Ba2MgAu3Ge4 in P-4m2 was studied in r2SCAN, where its electronic DOS in a window of about ±0.4 eV centered on the Fermi energy equals 0.354 states/eV per atom.